First-principles data

## Ti3Ru2Sn3 (space group P-62m), neutral Ru-on-Ti antisite, 24-atom cell, from the pure elements
HSE06 results
remark: doubtful: it includes the strain energy of another functional's geometry
formation energy E_f: 1.79 eV

## Al7P2As5 (space group Cm, no. 8), v_As (q = 0) (site 4 of 5), 42-site supercell, all Δμ = 0 relative to the elemental phases
PBEsol results
formation energy E_f: 3.87 eV

## AlGa2ScN4 (space group Amm2, no. 38), v_Al (q = 0), 32-site supercell, all Δμ = 0 relative to the elemental phases
MACE-MPA-0+D3(BJ) (machine-learned potential) results
formation energy E_f: 8.08 eV

## Ag3Ca4Ge (space group R-3m, no. 166), v_Ca (q = 0) (8-fold site), 32-site supercell, all Δμ = 0 relative to the elemental phases
r²SCAN results
formation energy E_f: 1.52 eV

## ZrTi3CrC5 (space group R3m), neutral Zr vacancy, 40-atom cell, from the pure elements
PBEsol results
formation energy E_f: 6.98 eV

## SnGeSSe3 (space group C2/m, no. 12), Sn_S (q = 0), 24-site supercell, all Δμ = 0 relative to the elemental phases
PET-MAD-S 1.6+D3(BJ) (machine-learned potential) results
remark: doubtful: a label or description may not fit the structure that was computed
formation energy E_f: 1.24 eV

## Al4Ga4Te3Se5 (space group P3m1, no. 156), v_Te (q = 0) (site 2 of 3), 48-site supercell, all Δμ = 0 relative to the elemental phases
r2SCAN+D3(BJ) results
formation energy E_f: 2.19 eV

## Al5InP6 (space group C222, no. 21), In_P (q = 0) (next to 4 Al), 24-site supercell, all Δμ = 0 relative to the elemental phases
r²SCAN results
formation energy E_f: 4.23 eV

## Mo3VS3Te5 (space group P1), neutral Te vacancy (site 4 of 5), 24-atom cell, from the pure elements
HSE06 results
remark: doubtful: it includes the strain energy of another functional's geometry
formation energy E_f: 1.84 eV

## Ru7IrSi8 (space group Fmmm), neutral Ir-on-Si antisite (next to 8 Ru), 32-atom cell, from the pure elements
SevenNet-0 (machine-learned potential) results
formation energy E_f: 0.93 eV

## Rh2BaB2 (space group I4/mmm, no. 139), v_Ba (q = 0), 25-site supercell, all Δμ = 0 relative to the elemental phases
PBEsol results
formation energy E_f: 2.97 eV

## LiCu3TiTe4 (space group P-43m), neutral Li-on-Ti antisite, 36-atom cell, from the pure elements
PBEsol results
remark: doubtful
formation energy E_f: 1.85 eV

## Mg9In2Sn (space group P4/mmm), neutral In interstitial, 24-atom cell, from the pure elements
r²SCAN results
remark: doubtful
formation energy E_f: 2.52 eV

## Fe2Y2CSi2 (space group C2/m, no. 12), v_Fe (q = 0), 28-site supercell, all Δμ = 0 relative to the elemental phases
PET-OMat-S (machine-learned potential) results
formation energy E_f: 2.94 eV

## Ag6ZnGa5 (space group C2/m), neutral Ga vacancy (next to 6 Ag, 5 Ga and 1 Zn), 36-atom cell, from the pure elements
HSE06 results
remark: doubtful: it includes the strain energy of another functional's geometry
formation energy E_f: 0.43 eV

## Zn7Se6Te (space group Imm2, no. 44), v_Zn (q = 0) (site 4 of 4), 28-site supercell, all Δμ = 0 relative to the elemental phases
TM results
remark: doubtful: it includes the strain energy of another functional's geometry
formation energy E_f: 3.01 eV